Simulation summary

Zn₂O(SO₄) (space group C2/m), (100) surface, top layer 2 O, then Zn, from the bulk band edges | r2SCAN | ionization energy 7.4 eV
Y3SbO7 (space group Cmcm), (110) surface, ending in half a plane of O over 2 O and Y, from the bulk band edges | r2SCAN | ionization energy 6.2 eV
Y₅Ru₂O₁₂ (11-2) surface (space group C2/m), top layer O, then RuO₄, from the bulk band edges | r2SCAN | ionization energy 5.7 eV
PrY₃S₆ (001) surface (space group P2₁/m), top layer S, then YS, from the bulk band edges | HSE06 (remark: 4f levels left out) | ionization energy 5.5 eV